Computed values

Compound, Space group, Case, Method, Remark, Substitution energy [eV]
TaFe2Al, P4/mmm, "Zn_Al, 1 in 8", hybrid DFT (HSE06), doubtful: it includes the strain energy of another functional's geometry, 2.0
UCu2As2, P-3m1, "Sn_As, 1 in 18", PET-OMat-S (machine-learned potential), -, 1.7